1. hexagonal AgPd3 (#194), (0001) surface, 9.1-Å-thick slab: r²SCAN electron work function 5.03 eV
2. orthorhombic In2MgSr8 (#71), (010) surface, 9.6-Å-thick slab: TM electron work function 2.54 eV
3. orthorhombic V3C (#63), (110) surface, 8.4-Å-thick slab: HSE electron work function 3.72 eV
4. trigonal TaHfCN (#156), (11-20) surface, 7.7-Å-thick slab: r2SCAN+D3(BJ) electron work function 3.94 eV